| Formula | Case | Method | Remark | ¹⁷O quadrupolar coupling constant C_Q [MHz] |
|---|---|---|---|---|
| amorphous InGaZnO4 of low density (5.24 g/cm³) | O atom (bonded to 2 In and 1 Ga at 1.82 to 2.15 Å), defect-free, quenched sample 5 | HSE06 on r2SCAN geometries | such values missed their lab check; a learned potential made the glass | 4.30 |